According to DFT (r2SCAN), Mo2SrO5 (P2/m) has an E_form of -2.44 eV per atom.